In2AlNP2 in Imm2, (100) surface, 9.4 Å film | mTASK | electron affinity 3.5 eV
Ba2SnSiS6 in C2 | hybrid DFT (HSE06) | crystal density 3.704 g/cm3 | average nearest-neighbor distance ⟨dNN⟩ 2.406 Å | a 12.02 Å | cell length b 9.324 Å | unit cell dimension c 4.914 Å | lattice parameter β (conventional cell) 92.37 °